B2GP-PLYP-D3(BJ)//ωB97X-D3(BJ) predicts that gaseous IrMe(CO)3 (name: tricarbonyl(methyl)iridium) (remark: not checked against measurements) has an ionization energy without geometry relaxation of 8.75 eV, an adiabatic ionization energy (AIE) of 8.66 eV, an EA_vert of 1.00 eV, an AEA of 1.23 eV and a VDE (anion) of 1.27 eV.

ωB97M-V/SMD//B3LYP-D4 predicts that Si–C bond cleavage in the SiC or SiCO cluster model Si(OH)<sub>2</sub>F-CH<sub>2</sub>SiH<sub>3</sub> by F⁻ in aqueous solution (1 M etchant, 3 more waters treated explicitly, associative channel) (remark: this method missed its lab check) has a gas-phase electronic contribution to ΔG‡ at 25 °C of -22.6 kJ/mol, a continuum solvation correction ΔΔG_solv to the free-energy barrier at 25 °C of 99.6 kJ/mol, a ZPE contribution to ΔG‡ at 25 °C of 6.6 kJ/mol, a thermal enthalpy component of the free energy barrier at 25 °C of -4.1 kJ/mol and an activation entropy term −TΔS‡ at 25 °C of 64.0 kJ/mol.